Computed values

Crystal  System  Theory  Remark  BDE at 0 K [eV]
gas-phase dissociation Si(OMe)3(OPh) → Si(OMe)3 + OPh  -  B2GP-PLYP-D3(BJ)//ωB97X-D3(BJ)  not checked against measurements; spin-contaminated  4.75
the gas-phase dissociation MgCl(NMe2) → Mg(NMe2) + Cl  -  CCSD(T)//ωB97X-D3(BJ)  not checked against measurements  4.83
gas-phase dissociation TiCl3(NEtMe) → TiCl3 + NEtMe  -  PBE0-D3(BJ)//ωB97X-D3(BJ)  not checked against measurements  3.00
unimolecular decomposition of SiHI$_{2}$(g) to SiI$_{2}$(g) and H(g)  -  ωB97M-V//ωB97X-D3(BJ)  not checked against measurements  2.00
unimolecular decomposition of HfCl$_{3}$(OCH$_{2}$CF$_{3}$)(g) to HfCl$_{2}$(OCH$_{2}$CF$_{3}$)(g) and Cl(g)  -  r2SCAN-D4//ωB97X-D3(BJ)  not checked against measurements  5.27
CF$_{3}$CH$_{2}$ + OH dissociation channel of the isolated CF$_{3}$CH$_{2}$OH molecule  parent molecule: 2,2,2-trifluoroethanol  CCSD(T)//ωB97X-D3(BJ)  not checked against measurements  4.02
the gas-phase dissociation WOF → WO + F  -  PBE0-D3(BJ)//ωB97X-D3(BJ)  not checked against measurements; a ground state's spin is unsure  5.98
the gas-phase dissociation W(NtBu)2(NMe2) → W(NtBu)(NMe2) + NtBu  -  ωB97M-V//ωB97X-D3(BJ)  not checked against measurements; a ground state's spin is unsure  5.77